Simulation summary

Pbcn Hf₀.₅Zr₀.₅O₂ (001) slab in vacuum (6 cation layers), cations ordered in alternating Hf and Zr planes, 2 H₂O added to each face of the 28 Å² surface cell, Miller indices for a 5.0 × 5.7 × 5.2 Å cell
functional: HSE06 on r2SCAN+rVV10 geometries
remark: not checked against measurements
excess energy over the bulk monoclinic (P21/c) polymorph and free H₂O molecules at 0 K: 42.8 meV per cation
energy of the parent bulk crystal relative to the bulk monoclinic (P21/c) phase: 84.5 meV per cation